Computed values

We ran DFT-HSE06 on defect complex of an oxygen vacancy and an added hydrogen atom near the a-Al2O3/a-InGa3Zn2O8 heterointerface (distance from interface 1 into the amorphous InGa3Zn2O8: 0.3 Å) (remark: one site in one model; one charge is only metastable; the passivant doesn't stay bonded at the defect; includes a wider rearrangement of the stack; its depth differs with its charge; this method missed its lab check) and found that its transition level above valence band of amorphous InGa3Zn2O8 (+3/+2) is 5.14 eV.

We ran HSE06 on r²SCAN geometries on an O atom (bonded to 3 In; 1.67 Å from the defect) at interstitial H (charge -1; as a hydroxyl; nearest metals In at 2.4 Å, In at 2.6 Å, In at 2.6 Å, In at 2.9 Å and In at 3.0 Å) in amorphous In-Zn-O with In:Zn = 5:1 (remark: such values missed their lab check; a learned potential made the glass; it may ionize in a larger cell; metals trap two of the electrons, and in HSE06 such forms are almost never as stable as charge +1; includes a lasting rearrangement of the glass) and found that its quadrupole coupling C_Q of ¹⁷O is -2.57 MHz.

When the gas-phase ion-pair formation e⁻ + WF2Cl4 → WF2Cl3⁺ + Cl⁻ + e⁻ is calculated with B2GP-PLYP-D3(BJ)//ωB97X-D3(BJ) (remark: not checked against measurements), the thermochemical threshold energy at 0 K is 7.53 eV.

When the Rh_i defect in 4H-SiC (total magnetic moment 1 μB for q = 0 and 0 μB for q = -1) is calculated with HISS (remark: the carrier changes its orbital on the way; from an extrapolated curve; such barriers missed their lab check, and real ones can be far lower), the classical capture barrier from the configuration-coordinate curves (hole capture at charge -1) is 1.19 eV.

We ran DLPNO-CCSD(T)/CBS//B3LYP-D4 plus ωB97M-V/SMD solvation with no outer waters on the conversion of [Zn(H2O)6]²⁺ to dissolved [Zn(C3H5NO2S)(H2O)2] in water with uptake of one C3H5NO2S²⁻ and loss of 4 H2O (ligand, in any protonation state: L-cysteinate) (remark: the same calculation in ωB97M-V/SMD missed its lab check; the method's mean absolute error on like measurements is 9.5 log units) and found that its log10 of the binding constant at 25 °C is 29.4.

When NaCl-type Al0.67Sc0.33N with In substituting 12.5% of the cations (relaxed lattice parameters and positions (zero stress), one Al26Sc16In6N48 SQS, no configurational averaging) is calculated with DFT-PBEsol (remark: the same calculation in r2SCAN+rVV10 missed its lab check), the energy relative to the wurtzite phase is 109.4 meV per formula unit.

When the reaction Ni(dmap)2(g) + 2 SiH3Cl(g) → NiSi2(s) + 2 CH3N(CH3)CH2C(CH3)O(g) + 3 H2(g) + 2 HCl(g) (dmap: 1-dimethylamino-2-propoxide) is calculated with r²SCAN+rVV10//rev-vdW-DF2 (remark: this method missed its lab check, putting depositions too far uphill), the electronic reaction energy is 1.54 eV, the reaction free energy with each gas at 1 bar (200 °C) is -1.76 eV, the reaction free energy with each gas at 1 bar (300 °C) is -2.36 eV and the reaction free energy with each gas at 1 bar (400 °C) is -2.96 eV.

We ran HISS on vacant O site near the boundary between non-crystalline HfO2 and non-crystalline InGaZnO4 (a-HfO2 side, 0.8 Å from interface 1, local coordination 1 Ga + 2 Hf + 1 Zn) (remark: one site in one model; shallow levels aren't counted; a nearby site is lower; a lower state of another sort isn't counted; includes a wider rearrangement of the stack; a lower structure may be missing) and found that its stable charge across the gap of amorphous InGaZnO4 is 2 e.

When an O atom (bonded to 3 In; 2.62 Å from the defect) at an O vacancy holding one H (charge +1; as H on metal; the missing O was bonded to 2 In and 2 Ga; nearest metals Ga at 1.8 Å, Ga at 2.1 Å, In at 2.5 Å, In at 2.5 Å and Zn at 3.2 Å) in amorphous 4:2:3 indium-gallium-zinc oxide is calculated with DFT-r2SCAN (remark: such values missed their lab check; a learned potential made the glass), the quadrupole coupling C_Q of ¹⁷O is 5.67 MHz and the field-gradient asymmetry η is 0.14.

When the silicon (111) surface, fully hydrogen-terminated with one H per top Si atom, after adsorbing 5.2 HCl per nm² (in-plane supercell area: 1.15 nm2) is calculated with rev-vdW-DF2//r²SCAN+rVV10 (remark: a rebuilt layer, which a real surface needn't reach; r2SCAN+rVV10 missed its lab check on level shifts), the shift of the vacuum level from the unmodified surface (against the potential deep in the slab) is 0.61 eV.

We ran harmonic transition-state theory on optB88-vdW//rev-vdW-DF2 on the Mo(C6H6)(a) → Mo(a) + C6H6(a) step on the Mo(110) slab with a pre-existing O adlayer of 10.7 atoms per nm² (periodic surface cell of 1.12 square nanometres) (remark: the same calculation in rev-vdW-DF2 missed its lab check on clean surfaces' barriers; the layer rearranges into a higher form than its reference, and a lower one may exist; the layer has a lower arrangement that the search missed; only an estimate, as no saddle converged) and found that its log10 of the backward rate constant in s⁻¹ (300 °C, per site at unit coverages) is 5.0.

We ran r²SCAN+rVV10//rev-vdW-DF2 on the sublimation Al3(NMe2)3H6(s) → Al3(NMe2)3H6(g) (molecular solid, P21/c, 4 f.u. per primitive cell) (remark: the same calculation in rev-vdW-DF2 missed its lab check on differences between like compounds) and found that its static sublimation energy (no vibrations) is 101.8 kJ/mol and its sublimation enthalpy at 298 K is 98.1 kJ/mol.

We ran r²SCAN+rVV10 on a vacuum-separated Hf0.5Zr0.5O2 (001) slab containing 4 cation planes and constructed from the non-centrosymmetric orthorhombic structure (space group Pca2_1) (each surface loses 2 O per 26 Å² cell and gains 2 F per atom lost, polar direction c, Hf and Zr ordered in alternate layers, face polarities refer to the film as cut) (remark: not checked against measurements) and found that its energy of the crystal that it was cut from relative to the bulk monoclinic (P21/c) phase is 39.3 meV per cation.

We ran DFT-r2SCAN on Sn_Hf-N_i in monoclinic HfO2 (charge -3, on the O site with 3 Hf at 2.04 to 2.14 Å, atom: O with 2 Hf at 2.03 Å, 1 Sn at 2.04 Å, 1 O at 2.41 Å and 1 N at 2.45 Å, 2.0 Å from the defect) and found that its Bader charge of O (ground state) is -1.27 e and its change in the Bader charge of O (from the perfect crystal) is 0.02 e.

We ran ωB97M-V/C-PCM//B3LYP-D4 on the reaction of SiF3-OPO(OH)2 (phosphosilicate glass model cluster) with liquid water to break the Si–O bond (pure water, 3 explicit water molecules added, via the associative pathway) (remark: this method missed its lab check) and found that its Gibbs energy of the reactant complex relative to the separated reactants (25 °C) is 0.2 kJ/mol, its Gibbs energy of the first transition state relative to the separated reactants (Si-O forms, 25 °C) is 7.4 kJ/mol, its Gibbs energy of the first intermediate relative to the separated reactants (adduct, 25 °C) is -19.3 kJ/mol, its Gibbs energy of the second transition state relative to the separated reactants (H transfer, 25 °C) is -7.0 kJ/mol, its Gibbs energy of the second intermediate relative to the separated reactants (adduct, 25 °C) is -26.3 kJ/mol and its Gibbs energy of the third transition state relative to the separated reactants (Si-O breaks, 25 °C) is -17.9 kJ/mol.

When ruthenium (10-11) substrate carrying an adsorbed layer of atomic boron (periodic surface cell of 0.93 square nanometres) is calculated with rev-vdW-DF2, the work function (22.7 per nm²) is 5.24 eV, the mean Bader charge per adsorbate (22.7 per nm²) is -0.04 e, the work function (23.8 per nm²) is 5.11 eV and the mean Bader charge per adsorbate (23.8 per nm²) is -0.03 e.

We ran harmonic transition-state theory on r²SCAN+rVV10//rev-vdW-DF2 on the elementary step COH* → OH* + C* on NbSi2(10-12) with Si termination (remark: the same calculation in rev-vdW-DF2 missed its lab check on barriers) and found that its log10 of the forward rate constant in s⁻¹ (200 °C) is 5.4, its log10 of the forward rate constant in s⁻¹ (300 °C) is 6.7, its log10 of the forward rate constant in s⁻¹ (400 °C) is 7.6 and its log10 of the backward rate constant in s⁻¹ (300 °C, per site at unit coverages) is -5.4.

When the H_i defect in wurtzite AlN (-1 charge state, 1 × 10²⁰ defects per cm³, excluding phonon scattering by free carriers) is calculated with HSE06 (partly with r²SCAN force constants) + T-matrix and Boltzmann transport (remark: the same calculation in r2SCAN missed its lab check on dopants that give free carriers; the defect's scattering is probably a little low), the lattice thermal conductivity at 300 K (perpendicular to c) is 266 W/(m K) and the lattice thermal conductivity at 300 K (along c) is 254 W/(m K).

We ran transition-state theory on r²SCAN+rVV10 on H2 adsorbed on a full inhibitor layer of CF3COOH (bound by CF3COOH + OH* → C2O2F3* + H2O; 3.6 per nm²) on OH-terminated amorphous Al2O3 (7.2 OH nm⁻²) (A = 1.11 nm², P = 10 Pa) (remark: this method missed its lab check on layers' densities and losses; one patch of a glass that a learned potential made; the slab has a lower form) and found that its log10 of the equilibrium fractional coverage by the intact molecule, ignoring reactions (250 °C) is -8.0.

We ran transition-state theory on r²SCAN+rVV10 on tetrakis(dimethylamido)hafnium adsorbed on a full inhibitor layer of butanoic acid (bound by nPrCOOH + OH* → C4H7O2* + H2O; 3.4 per nm²) on OH-terminated amorphous SiO2 (4.1 OH nm⁻²) (A = 1.45 nm², P = 10 Pa) (remark: not checked against measurements; one patch of a glass that a learned potential made; the slab has a lower form; with estimated vibrations) and found that its log10 of the equilibrium fractional coverage by the intact molecule, ignoring reactions (250 °C) is -8.0.

We ran PBE0-D3(BJ)//ωB97X-D3(BJ) on the gas-phase dissociative electron attachment e⁻ + Mo(MeCp) → Mo + MeCp⁻ (remark: not checked against measurements) and found that its thermochemical threshold energy at 0 K is 0.53 eV.

We ran r²SCAN+rVV10 on one Xe atom in amorphous organosilicate dielectric (SiCOH) containing one -CH3 group per silicon atom (simulated as Si22C22O33H66) (energetically preferred site in one glass model, centered 1.34 Å from the nearest atom of the unperturbed network, closest approach Xe–H at 3.19 Å, guest at rest) (remark: the glass is a bond-switching model) and found that its harmonic wavenumber of the guest with the glass held still (highest mode) is 60 cm-1, its harmonic wavenumber of the guest with the glass held still (2nd highest mode) is 50 cm-1 and its harmonic wavenumber of the guest with the glass held still (3rd highest mode) is 40 cm-1.

We ran optB88-vdW//rev-vdW-DF2 on an adsorbed NH layer on the Si-terminated (210) surface of TiSi (lattice constants b < c < a) (periodic surface cell of 0.97 square nanometres) (remark: not checked against measurements; the surface itself rearranges) and found that its mean formation energy per adsorbate (14.4 per nm², against NH3(g) and H2(g)) is -0.44 eV, its mean formation energy per adsorbate (16.4 per nm², against NH3(g) and H2(g)) is -0.35 eV and its mean formation energy per adsorbate (18.5 per nm², against NH3(g) and H2(g)) is -0.14 eV.

We ran harmonic transition-state theory on r²SCAN+rVV10//rev-vdW-DF2 on the decomposition of the MoF adsorbate to Mo and F adatoms on silicon-terminated Mo5Si3(110) (remark: the same calculation in rev-vdW-DF2 missed its lab check on barriers) and found that its log10 of the forward rate constant in s⁻¹ (200 °C) is -3.2, its log10 of the forward rate constant in s⁻¹ (300 °C) is -0.4, its log10 of the forward rate constant in s⁻¹ (400 °C) is 1.5 and its log10 of the backward rate constant in s⁻¹ (300 °C, per site at unit coverages) is 7.2.

When an isolated pair of neutral N and Sc atoms (lowest electronic state found, the interaction energy over the bare nuclei's repulsion) is calculated with scalar-relativistic r²SCAN (remark: not checked against measurements), the screening function (0.9 Å apart) is 0.0148, the screening function (1 Å apart) is 0.00863, the screening function (1.1 Å apart) is 0.00452, the screening function (1.2 Å apart) is 0.00169, the screening function (1.3 Å apart) is -0.000343 and the screening function (1.4 Å apart) is -0.00178.

When the gas-phase reaction PCl2(OtBu) → PCl2 + OtBu is calculated with ωB97M(2)//PBE0-D3(BJ) (remark: not checked against measurements), the bond dissociation enthalpy at 298 K is 365.3 kJ/mol.

When an In atom (bonded to 6 O at 2.04 to 2.39 Å) in amorphous In2O3 (pristine structure from quench run 1) is calculated with r²SCAN with semicore states (remark: such values missed their lab check, which had only other elements; a learned potential made the glass; the sign means little, as η is near 1), the quadrupole coupling C_Q of ¹¹⁵In is 285 MHz.

We ran r²SCAN+rVV10 on the reaction N-SiH3* + H → N-SiH2* + H2 (hydrogen abstraction by a radical; following N-H* + SiH3(NiPr2) → N-SiH3* + HNiPr2; the grafted Si is bonded to one NH of the surface) on β-Si3N4(0001) substrate with reactive-site densities of 6.0 NH2/nm² and 6.0 NH/nm² (1.50 nm² simulation cell) (remark: not checked against measurements; no saddle was found) and found that its activation barrier (from the start of the path) is 0.00 eV and its overall barrier (largest rise from any state to a later one, desorption included) is 0.05 eV.

We ran B3LYP-D4/C-PCM on the transition state in the aqueous cleavage of the Si-O bond of Si(CH3)3-OSi(OH)3 (a cluster model of a silylated oxide or low-k film) by H3PO4 (3 further explicit waters, etchant at 1 mol/L, direct path with no adduct; at this point: Si-O forms, Si-O breaks and H transfer) and found that its Si-O distance (bond to the leaving group) is 1.980 Å, its magnitude of the imaginary frequency is 573 cm-1, its Si-O distance (forming bond) is 2.003 Å and its angle between the forming bond and the bond to the leaving group is 173 degrees.

We ran rev-vdW-DF2//r²SCAN+rVV10 on the reaction Zn (adatom) + Al (top layer) → Zn (top layer) + Al (adatom) (incorporation of an adatom) on AlN(11-20) surface without adsorbates (1.07 nm² simulation cell) (remark: not checked against measurements) and found that its incorporation energy (negative if favourable) is 1.90 eV.

When a Ga atom (bonded to 4 O; 2.98 Å from the defect) at interstitial H (charge +1; as a hydroxyl; nearest metals Zn at 2.4 Å, Zn at 2.6 Å, In at 2.7 Å, Ga at 3.0 Å and In at 3.0 Å) in amorphous InGaZnO4 (cooled at 270 K/ps) is calculated with HSE06 on r²SCAN geometries (remark: such values missed their lab check; a learned potential made the glass; includes a lasting rearrangement of the glass), the quadrupole coupling C_Q of ⁷¹Ga is -23.2 MHz.

When pseudomorphic V on Co(0001) is calculated with RPBE (remark: the same calculation in r2SCAN+rVV10 missed its lab check on wetting; a layer relaxed to another structure in this method), the energy per atom to bury the first monolayer under the substrate's top layer is -0.30 eV.